Crystal  Space group  Case  Functional  Result
In3Ga4P6As  R3m  -  PET-OMAD-S (machine-learned potential)  lowest optical phonon frequency at Γ (imaginary shown as negative) 32.25 cm⁻¹
Sc2TiN3  P-3m1  -  DFT (PBEsol)  formation energy per atom -2.04 eV/atom
RhCo7  No. 225  -  DFT-LDA  formation energy per atom 0.06 eV/atom
InAl5N6  No. 156  -3% biaxial strain in the (0001) plane  r2SCAN meta-GGA  me* 0.49 m0